Computed values

- Si4C3Ge [P63mc], -4.5% uniaxial strain along [0001]: GGA-PBEsol mean transverse strain 0.673 %